{"formula": "(1̄11)-oriented β-ZrF₄ surface", "case": "reaction Zr(acac)3* + F* + Sn(acac)2(g) → Zr(acac)4* + SnF(acac)(g) at a top Zr atom (originally bonded to 6 F), 1.80 nm² surface cell", "xc": "HSE06-D3(BJ)//r2SCAN+rVV10", "remark": "not checked against measurements; a state may be metastable", "reaction energy of the ligand's uptake [eV]": 0.32}
{"formula": "gas-phase dissociative ionization e⁻ + AlMe2(OMe) → AlMe(OMe)⁺ + CH3 + 2 e⁻", "xc": "PBE0-D3(BJ)//ωB97X-D3(BJ)", "remark": "not checked against measurements", "0 K thermochemical threshold energy [eV]": 9.85}